Computed values

compound & space group & functional & remark & result \\
\hline
NbMn4Pt15 & No. 123 & r2SCAN meta-GGA & - & modulus of the Mn atomic spin moment with SO coupling 4.09 Bohr magnetons; net spin magnetic moment including spin–orbit interaction 18.61 μB per formula unit \\
Ti2VSn & P4/mmm & r2SCAN meta-GGA & metallic, and in good metals electrons carry most of the heat & electronic contribution to the thermal conductivity at room temperature (Wiedemann–Franz law) 15 W m-1 K-1; Pugh's ratio B/G 1.85; longitudinal wave speed cL 5.51 km/s; shear-wave speed cs 3.09 km/s; average speed of sound 3.44 km/s; Debye temperature 396 K; lower limit of lattice thermal conductivity 0.97 W m-1 K-1 \\